Computed values

At the PET-OMAD-S (machine-learned potential) level, As2Cd2KRb (P4mm) shows an elastic stiffness c44 of 11.56 GPa, a Voigt-Reuss-Hill Poisson ratio ν_VRH of 0.244, an aggregate compressional wave velocity V_P of 3.011 km/s, a transverse acoustic velocity v_T in polycrystalline form of 1.752 km/s and a Debye temperature from elastic constants of 190.9 K. At the DFT-PBEsol level, Cd2HgSSe2 (P3m1) shows an elastic stiffness c44 of 13.29 GPa, a Voigt-Reuss-Hill Poisson ratio ν_VRH of 0.371, an aggregate compressional wave velocity V_P of 3.456 km/s, a transverse acoustic velocity v_T in polycrystalline form of 1.567 km/s and a Debye temperature from elastic constants of 174.9 K. At the PET-OMAD-S (machine-learned potential) level, CaInSe2 (P4/mmm) shows an elastic stiffness c44 of 13.32 GPa, a Voigt-Reuss-Hill Poisson ratio ν_VRH of 0.308, an aggregate compressional wave velocity V_P of 3.898 km/s, a transverse acoustic velocity v_T in polycrystalline form of 2.051 km/s and a Debye temperature from elastic constants of 233.4 K. According to MACE-MPA-0 (machine-learned potential), LaNaNbO6Sc (R3) has an elastic stiffness c44 of 35.61 GPa, an ω_max(Γ) of the simulation cell of 678.1 cm^-1, a Voigt-Reuss-Hill Poisson ratio ν_VRH of 0.289, an aggregate compressional wave velocity V_P of 5.532 km/s, a transverse acoustic velocity v_T in polycrystalline form of 3.015 km/s and a Debye temperature from elastic constants of 414.6 K. At the PET-MAD-S 1.6 (machine-learned potential) level, Cd2SSe2Sn (P3m1) shows an elastic stiffness c44 of 30.07 GPa, a Voigt-Reuss-Hill Poisson ratio ν_VRH of 0.311, an aggregate compressional wave velocity V_P of 3.954 km/s, a transverse acoustic velocity v_T in polycrystalline form of 2.069 km/s and a Debye temperature from elastic constants of 240.9 K. According to PET-OMat-S (machine-learned potential), CWZr (P-62m) has an elastic stiffness c44 of 138.8 GPa, a Voigt-Reuss-Hill Poisson ratio ν_VRH of 0.313, an aggregate compressional wave velocity V_P of 5.572 km/s, a transverse acoustic velocity v_T in polycrystalline form of 2.908 km/s and a Debye temperature from elastic constants of 405.1 K. At the PET-OMAD-S (machine-learned potential) level, AgLaF4 (P4/mmm) shows an elastic stiffness c44 of 88.12 GPa, a Voigt-Reuss-Hill Poisson ratio ν_VRH of 0.247, an aggregate compressional wave velocity V_P of 7.263 km/s, a transverse acoustic velocity v_T in polycrystalline form of 4.209 km/s and a Debye temperature from elastic constants of 555.5 K. At the PET-MAD-S 1.6 (machine-learned potential) level, AgCuZn2 (P63/mmc) shows an elastic stiffness c44 of 18.58 GPa and a Voigt-Reuss-Hill Poisson ratio ν_VRH of 0.422. According to SevenNet-l3i5 (machine-learned potential), Se3Sr4Te (R-3m) has an elastic stiffness c44 of 25.13 GPa, a Voigt-Reuss-Hill Poisson ratio ν_VRH of 0.284, an aggregate compressional wave velocity V_P of 3.730 km/s, a transverse acoustic velocity v_T in polycrystalline form of 2.048 km/s and a Debye temperature from elastic constants of 212.2 K. According to PET-OMat-S (machine-learned potential), Nb3Ta4W (P4/mmm) has an elastic stiffness c44 of 18.37 GPa, a Voigt-Reuss-Hill Poisson ratio ν_VRH of 0.433, an aggregate compressional wave velocity V_P of 4.050 km/s, a transverse acoustic velocity v_T in polycrystalline form of 1.393 km/s and a Debye temperature from elastic constants of 180.1 K. At the PET-OMAD-S+D3(BJ) (machine-learned potential) level, C3Si2Ti (P3m1) shows an elastic stiffness c44 of 36.76 GPa and a Voigt-Reuss-Hill Poisson ratio ν_VRH of 0.318. At the PET-OMat-S (machine-learned potential) level, Al5As2P3 (R3m) shows an elastic stiffness c44 of 38.51 GPa, a Voigt-Reuss-Hill Poisson ratio ν_VRH of 0.257, a H_V (empirical estimate) of 6.616 GPa, an aggregate compressional wave velocity V_P of 6.841 km/s, a transverse acoustic velocity v_T in polycrystalline form of 3.912 km/s and a Debye temperature from elastic constants of 462.5 K.